First-principles data

Within r2SCAN meta-GGA, a 2D form of In$_2$TeSe (biaxial in-plane strain ε = +0.75%) (remark: doubtful) is found to have an EA of 4.16 eV. Within rSCAN, cubic RhAl (Pm$\bar{3}$m, #221) (with the lattice vectors of NiAl) is found to have an average DOS within approximately ±0.2 eV of the Fermi level of 0.188 states/eV per atom and a Fermi-surface average of v$_F$ of 7.209 10⁵ m/s. Within DFT (PBE), trigonal MgZn$_3$O$_4$ (P3m1, #156) is found to have a calculated density of 4.783 g/cm3, an average nearest-neighbor distance of 1.999 Å, a unit-cell edge length a of 3.279 Å, a lattice parameter c of 10.61 Å and an average distance from the O site to its 4 nearest neighbors of 2.002 Å. cubic GaAlO$_3$ (Pm$\bar{3}$m, #221) was studied in DFT (PBEsol), where its calculated density equals 4.996 g/cm3, its average nearest-neighbor distance equals 1.969 Å, its unit-cell edge length a equals 3.637 Å and its average distance from the Ga site to its 12 nearest neighbors equals 2.571 Å.